Simulation summary

## α-quartz silicon(IV) oxide [P3$_{2}$21], $\mathrm{S_{O}}$–$\mathrm{V_{Si}}$ center, charge 0, atom: S with 2 O at 1.62 Å and 1 Si at 2.47 Å, part of the defect
r2SCAN ΔSCF results
remark: such values missed their lab check, which had only other elements
S 2p BE shift referenced to the sulfur-on-oxygen defect with charge 0: 4.30 eV
initial-state component of the S 2p XPS chemical shift, referenced to sulfur substituting for oxygen in the 0 charge state: 4.30 eV
final-state screening term in ΔE$_{B}$(S 2p) relative to S_O(q = 0): 0.00 eV

## monoclinic gallia, $\mathrm{F_{O}}$–$\mathrm{S_{O}}$ center, charge +1, on the O site with 3 Ga at 1.84 to 1.94 Å, atom: S with 3 Ga at 2.18 to 2.31 Å, 1 F at 2.80 Å and 1 O at 2.82 Å, part of the defect
PBEsol ΔSCF on r2SCAN geometries results
remark: such values missed their lab check, which had only other elements
S 2p BE shift referenced to the sulfur-on-oxygen defect with charge 0: 0.36 eV